DFT results

formula & space group & functional & mean plasma frequency [eV] \\
\hline
Fe3Pt2Cu & Cmmm & r2SCAN+rVV10, from the Fermi surface & 5.66 \\
Na2CaHg & P4mm & r2SCAN+rVV10, from the Fermi surface & 4.33 \\
AlIr2Y2Ge3 & Immm, #71 & r2SCAN, from the Fermi surface & 3.28 \\
TiAuTe5 & Cmcm, #63 & r2SCAN+rVV10, from the Fermi surface & 3.08 \\
ThAsTe & I4/mmm & r2SCAN+rVV10, from the Fermi surface & 3.81 \\
PdSrP & P213, #198 & r2SCAN, from the Fermi surface & 1.20 \\
AlMoB4 & P6/mmm, #191 & r2SCAN, from the Fermi surface & 5.79 \\
Ir3UB2 & P6/mmm, #191 & r2SCAN, from the Fermi surface & 3.87 \\
PdBi2 & I4/mmm & r2SCAN, from the Fermi surface & 6.27 \\
Y3Ir & Pnma & r2SCAN, from the Fermi surface & 1.72 \\
HfSbTe & P4/nmm & r2SCAN, from the Fermi surface & 4.14 \\
PtSrN & P4/mmm, #123 & r2SCAN, from the Fermi surface & 5.39 \\
WNb & Cmmm, #65 & r2SCAN, from the Fermi surface & 6.66 \\
Lu5Si3 & P63/mcm & r2SCAN, from the Fermi surface & 2.09 \\
Zr3As & I-4, #82 & r2SCAN, from the Fermi surface & 1.48 \\
YLaPbO2 & C2/m, #12 & r2SCAN+rVV10, from the Fermi surface & 3.50 \\